We ran r²SCAN on a (001) slab of Cu₂Ca₂Si (Immm) and found that its γ_surf is 0.70 J m-2.